Computed values

When the reaction SiBr2I* → SiBrI* + Br* on Si-terminated tetragonal MoSi2(112) is calculated with harmonic transition-state theory on RPBE//rev-vdW-DF2 (remark: the saddle has no imaginary mode on a rigid slab), the log10 k_fwd (s⁻¹) at 200 °C is 8.7, the log10 k_fwd (s⁻¹) at 300 °C is 9.4, the log10 k_fwd (s⁻¹) at 400 °C is 9.8 and the log10 of the reverse rate coefficient in s⁻¹ per surface site at 300 °C, for unit coverages of the reacting species is 6.6. When a pair of neutral B and Tc atoms in vacuum (lowest electronic state found, spin-unrestricted) is calculated with scalar-relativistic r2SCAN, the ⟨S**2⟩ at r = 0.4 Å is 0.00, the ⟨S**2⟩ at r = 0.45 Å is 0.00, the ⟨S**2⟩ at r = 0.5 Å is 0.00, the ⟨S**2⟩ at r = 0.6 Å is 0.00, the ⟨S**2⟩ at r = 0.7 Å is 0.00 and the ⟨S**2⟩ at r = 0.8 Å is 0.00. We ran HSE06 on r2SCAN geometries on an O atom (bonded to 1 In, 1 Ga and 1 Zn; 3.65 Å from the defect) at interstitial H (charge -1; as H on metal; nearest metals Ga at 1.7 Å, Zn at 1.7 Å, Zn at 2.8 Å, Ga at 3.1 Å and Zn at 3.2 Å) in non-crystalline InGaZnO4 (remark: such values missed their lab check; a learned potential made the glass; usually not the lowest form at this charge; the sign means little, as η is near 1) and found that its ¹⁷O NMR quadrupolar coupling parameter C_Q is -4.89 MHz. When the asymmetric 52.2° grain boundary (5 -11 3)/(-5 -9 7) (Σ31) in fcc Ir is calculated with RPBE (remark: not checked against measurements), the GB energy is 1.45 J/m2. When a surface Ru atom (bonded to 9 Ru, and to O of the adsorbate; level with the adsorbate-free surface's top heavy atom; one of 2 alike) beside intact adsorbed hexafluoroacetylacetone (enol) on pristine Ru(0001) (coverage 0.99 per nm²) is calculated with r2SCAN on r2SCAN+rVV10 geometries, the ground-state Bader charge of Ru is 0.12 e, the atoms-in-molecules (AIM) charge on Ru with the core vacancy present and its charge counted is -0.16 e and the range (max − min) of Ru 3d5/2 shifts over like atoms in the initial-state approximation is 0.15 eV. We ran r2SCAN on an O atom (of a hydroxyl; neighbours Ga at 1.87 Å (which has 4 O), Ga at 2.05 Å (5 O); H at 0.997 Å; 1.0 Å from the defect) at interstitial H (charge +1; as a hydroxyl; nearest metals Ga at 2.2 Å, Ga at 2.5 Å, Ga at 2.7 Å, In at 2.8 Å and Ga at 3.3 Å) in amorphous phase of In-Ga-Zn-O with 2:2:1 cation stoichiometry (remark: such values missed their lab check; a learned potential made the glass; the sign means little, as η is near 1) and found that its ¹⁷O NMR quadrupolar coupling parameter C_Q is 4.85 MHz and its quadrupolar asymmetry parameter η_Q is 0.87. When the reaction SiH4(g) → SiH3* + H* (dissociative adsorption; SiH3 goes to the N atom and H to the In atom) at two bonded surface atoms (bare In and bare N) on clean (10-10) face of InN (1.61 nm² cell) is calculated with RPBE//r2SCAN+rVV10 (remark: r2SCAN+rVV10 missed its lab check on barriers), the activation energy from the adsorbed state is 0.21 eV, the transition-state energy relative to the separated reactants is 0.28 eV, the activation energy of the reverse reaction is 2.00 eV and the max(E_j − E_i) over all states i and later states j of the reaction path is 0.28 eV. We ran PBE0-D3(BJ)//ωB97X-D3(BJ) on the homogeneous gas reaction WOF4 + SiCl2 → WO(SiCl2F)F3 (bond insertion) (remark: the same calculation in ωB97M-V missed its lab check on transition metals' reaction enthalpies) and found that its enthalpy change from reactants to products at 298 K is -154.2 kJ/mol. We ran DD-RSH-CAM on an indium-on-scandium substitution (In_Sc) in cubic scandium sesquioxide (on the 8a site with 6 O neighbours at a mean 2.12 Å) (remark: the host's gap may be too wide) and found that its trap level E_t − E_v (2-/0) is 6.25 eV and its trap depth E_c − E_t (2-/0) is 1.02 eV. When the reaction O(surface) + Br2(g) → 2 Br(surface) + 1/2 O2(g) on initially bare amorphous HfO2 slab with 2.5 O/nm² removed and 2 Br added in place of each (1.20 nm² cell) is calculated with rev-vdW-DF2//r2SCAN+rVV10 (remark: not checked against measurements; a rebuilt layer, which a real surface needn't reach; one patch of a glass that a learned potential made), the mean differential reaction energy over the range from zero to this coverage is -0.18 eV. We ran PBEsol on wurtzite-structure Ga0.75Sc0.25N with 12.5% of its cation sites occupied by In (stress-free, one quasi-random Ga30Sc12In6N48 cell, single domain) (remark: not checked against measurements) and found that its piezoelectric constant e33 is 1.47 C/m², its piezoelectric constant e31 is -0.52 C/m², its piezoelectric constant e15 is -0.28 C/m² and its effective thin-film piezoelectric coefficient e31,f is -1.21 C/m². We ran HSE06 on vanadium on Hf's site beside a vacancy of S in free-standing monolayer 1T-HfS2 (remark: not checked against measurements) and found that its binding energy E_b for neutral defects (positive = bound) is 2.61 eV. We ran r2SCAN on Si-substituted Hf0.5Zr0.5O2 (monoclinic, P21/c) with a Si cation fraction of 6.25% (clamped to the polar phase's (111) plane at -1% biaxial strain, in its own lowest orientation, one quasi-random Hf15Zr15Si2O64 cell) (remark: not checked against measurements; the monoclinic phase is strongly distorted) and found that its ΔE vs. polar Pca21 film is -19.7 meV per formula unit. When an O atom (bonded to 3 In and 1 Ga; 2.79 Å from the defect) at an O vacancy holding one H (charge +1; as H on metal; the missing O was bonded to 4 In; nearest metals In at 2.0 Å, In at 2.3 Å, In at 2.6 Å, In at 2.6 Å and In at 3.5 Å) in amorphous phase of In-Ga-Zn-O with 4:1:1 cation stoichiometry is calculated with r2SCAN (remark: not checked against measurements; a learned potential made the glass; without the cell's charged background, about 0.2 eV higher per unit of positive charge; with the core hole its sign may differ), the initial-state O 1s core-level binding energy shift relative to the O average in the defect-free film is 0.69 eV and the defect-induced initial-state shift in the O 1s binding energy of the same atom is 0.36 eV. We ran r2SCAN on r2SCAN+rVV10 geometries on the reaction Si-Si + H2O → Si-OH + H-Si of one molecule with one Si-Si bond in amorphous SiOₓ with x = 1.5 (modelled as Si44O66) (at one 2.31 Å bond picked as typical, with the attacked Si bonded to 1 O and 3 Si, and the leaving Si to 3 O and 1 Si at angles of 105°, 111° and 116° to the bond) (remark: the same calculation in r2SCAN+rVV10 missed its lab check on reaction energies; the glass is a bond-switching model) and found that its overall reaction energy from the free gas molecule and guest-free glass to the product (negative if downhill) is -0.15 eV. We ran scalar-relativistic MP2 on a pair of neutral S and Pt atoms in vacuum (lowest electronic state found, head-on collision, by centre-of-mass energy) (remark: not checked against measurements) and found that its minimum approach distance at an energy of 300 eV is 0.829 Å and its minimum approach distance at an energy of 1000 eV is 0.593 Å. We ran r2SCAN with half a core hole on a random O atom in amorphous phase of In-Ga-Zn-O with 5:1:6 cation stoichiometry (defect-free) (remark: such values missed their lab check; a learned potential made the glass) and found that its photon energy at which the O K-edge absorption cross-section rises to 0.25 Mb (mean of 32 sites, 1 eV broadening, calibrated on the experimental ZnO peak) is 531.58 eV, its onset energy E_onset of the O K absorption edge at 0.25 Mb (smallest of 32 site values, 1 eV broadening, calibrated against the measured ZnO peak) is 530.87 eV, its O K-edge XAS leading-edge position at a cross section of 0.25 Mb, maximum over 32 absorbing sites, with 1 eV broadening and energies calibrated to the measured ZnO peak is 532.51 eV, its 1σ spread in the O K-edge onset energy across 32 sites is 0.42 eV, its mean E_onset at the O K edge (5 sites bonded to 2 In + 2 Zn, threshold 0.25 Mb, broadening 1 eV, calibrated to expt. ZnO peak) is 531.20 eV and its mean E_onset at the O K edge (5 sites bonded to 3 In + 1 Zn, threshold 0.25 Mb, broadening 1 eV, calibrated to expt. ZnO peak) is 531.42 eV. When germanium-doped tetragonal-phase Hf0.5Zr0.5O2 (P42/nmc), doping level 3.12% of cation sites (stress-free, one quasi-random Zr16Hf15GeO64 cell) is calculated with HSE06 on r2SCAN+rVV10 geometries (remark: not checked against measurements), the calculated energy band gap (counting any defect levels) is 5.94 eV. We ran r2SCAN+rVV10 on a surface O atom (bonded to H and Si, and to Ga of the adsorbate; donating an H bond to O; level with the adsorbate-free surface's top heavy atom) beside intact adsorbed GaF3 on α-cristobalite SiO2(101) surface with 4.9 single silanol groups per nm² (coverage 0.61 per nm²) and found that its interatomic distance between bonded O and H atoms is 0.98 Å, its interatomic distance between bonded O and Si atoms is 1.69 Å, its O–Ga bond length to the adsorbate is 1.97 Å and its r(H···O) as hydrogen-bond donor is 2.15 Å. When an interstitial chlorine atom (Cl_i) in zirconium(III) nitride (Fm-3m) (most stable site, Cl takes a site of N and pushes that atom out, Cl next to 4 N and 6 Zr, host N displaced off the lattice sites, Cl taken from Cl2 gas) is calculated with PBEsol on rescaled r2SCAN geometries (remark: not checked against measurements; the small cell strains the interstitial, raising its energy), the solution energy without ZPE correction is 6.56 eV and the impurity solution energy after r2SCAN zero-point correction is 6.61 eV. When the ligand substitution [Ba(H2O)9]²⁺ + H2PO4⁻ ⇄ [Ba(H2PO4)(H2O)8]⁺ + H2O in aqueous medium (ligand, in any protonation state: phosphate) is calculated with ωB97M-V/SMD//B3LYP-D4 with no outer waters (remark: this method missed its lab check; the method's mean absolute error on like measurements is 8.1 log units), the lg K for complex formation at 25 °C is 0.9 and the ΔG° of reaction at 25 °C is -5.3 kJ/mol. When N(CH3)3 adsorbed on Ni-terminated δ-Ni2Si(100) (axes b < a < c) is calculated with rev-vdW-DF2, the ΔE_ZPE upon adsorption is 0.07 eV, the net QTAIM charge on the adsorbate is 0.10 e, the ΔΦ upon adsorption (1 adsorbate per 1.05 nm²) is -1.01 eV and the ω_max of the adsorbate (harmonic) is 3044 cm^-1. We ran PBEsol + dilute-defect thermodynamics with r2SCAN vibrations on Al vacancy in Ru2Al3 (I4/mmm) (site of multiplicity 2 and symmetry 4/mmm) (remark: the same calculation in r2SCAN missed its lab check on diffusion in compounds; uses lower magnetic states in which it wasn't relaxed) and found that its base-10 logarithm of the equilibrium number of defects per lattice site at 400 °C in the stoichiometric compound is -26.9, its log10 c_eq (per lattice site) at 400 °C, Al-rich by 0.2 at.% is -31.5 and its log10 c_eq (per lattice site) at 400 °C, Ru-rich by 0.2 at.% is -22.4. When gaseous Bi(SiH3)3 (name: tris(silyl)bismuth) is calculated with binary-encounter-Bethe (BEB) theory on Hartree-Fock orbitals with an ωB97M-V threshold (remark: not checked against measurements), the total electron-impact ionization cross section Q_ion(70 eV) is 18.2 Å², the total electron-impact ionization cross section Q_ion(100 eV) is 16.6 Å², the total electron-impact ionization cross section Q_ion(200 eV) is 12.0 Å², the total electron-impact ionization cross section Q_ion(500 eV) is 6.53 Å² and the total electron-impact ionization cross section Q_ion(1000 eV) is 3.84 Å². We ran PBE0-D3(BJ)//ωB97X-D3(BJ) on ion-pair production in the gas phase (e + LaI3 → LaI2⁺ + I⁻ + e) (remark: not checked against measurements) and found that its thermochemical onset at 0 K is 6.81 eV. We ran r2SCAN+rVV10 on a free-standing ZrO2 slab (parent phase: monoclinic P21/c, orientation: (-101), cation layers: 8) (in-plane lattice relaxed, with areas as cut, bare) (remark: not checked against measurements) and found that its mean cation–O bond length for 2-coordinate O at the surface is 2.00 Å, its ⟨q_Bader⟩ of surface O_2c is -1.28 e, its mean cation–O bond length for 3-coordinate O at the surface is 2.11 Å and its ⟨q_Bader⟩ of surface O_3c is -1.31 e. We ran HSE06 ΔSCF on a Hf atom (bonded to 6 O at 2.00 to 2.13 Å; 3.8 Å into the amorphous Hf0.5Zr0.5O2 from the SiO2/Hf0.5Zr0.5O2 interface nearest the channel's lower face) in a stack of Hf0.5Zr0.5O2/SiO2 on a (001)-oriented silicon substrate (remark: atoms' shifts narrowly missed their lab check; one small model of the interface; a final state kept from drawing electrons into an empty level; the frozen core made Hf's shifts 21% too large in test molecules) and found that its Hf 4f XPS peak shift towards higher binding energy from the average position inside the amorphous Hf0.5Zr0.5O2 is -0.33 eV. When the second TS in the aqueous In-As bond-breaking reaction between HF and the In(OH)2(H2O)-AsH2 cluster model of InAs (3 further explicit waters, etchant at 1 mol/L, a path on which the metal first binds the new group; at this point: 3 H transfers) is calculated with B3LYP-D4/C-PCM, the In–As distance to the leaving group is 2.607 Å and the magnitude of the imaginary wavenumber is 1096 cm^-1. When the gas-phase reaction CH3C(CH3)NH → CH3CNH + CH3 is calculated with r2SCAN-D4//PBE0-D3(BJ), the molar enthalpy of reaction at 298 K is 339.0 kJ/mol. When a silicon-on-nitrogen substitution (Si_N) in wurtzite aluminium nitride (net spin 2 μB at charge +1 and 1 μB at charge 0) is calculated with r2SCAN (remark: such values missed their lab check), the PL band width W(0 K) for electron capture by the +1 state is 0.48 eV and the free-to-bound emission linewidth at 0 K (hole capture in charge state 0) is 0.46 eV. When the gas-phase ligand exchange SiH3N(CH3)2 + Al(CH3)3 → SiH3CH3 + Al(N(CH3)2)(CH3)2 is calculated with ωB97M-V//ωB97X-D3(BJ) (remark: not checked against measurements), the enthalpy barrier at 298 K with respect to the free reactants on the singlet potential energy surface is 4.0 kJ/mol. When N_O in W(001)/o-Hf0.5Zr0.5O2/W(001) (1.9 Å from the electrode's outer plane at interface 1, at a site bonded to 2 Hf + 1 W, 7.5×10¹³ per cm²) is calculated with PBEsol (remark: one site in one model; not checked against measurements), the formation energy with the electron reservoir at the electrode Fermi level and N2 and O2 molecules as the atomic reservoirs is 2.64 eV.